We ran r2SCAN+D3(BJ) on the (001) surface of SrIrSi (P213) (9.7 Å film) and found that its work function Φ is 2.08 eV.
We ran PBEsol+D3 on the (11-20) surface of BaAu2Sn (R-3m) (11.9 Å film) and found that its work function Φ is 3.80 eV.
When the (110) surface of Heusler ScCu2Ga (Fm-3m) (4.3 Å film) is calculated with PBEsol, the work function Φ is 3.76 eV.
When the (111) surface plane of Pd3Ag (Pm-3m) (film thickness 9.0 Å) is calculated with HSE06, the work function Φ is 5.08 eV.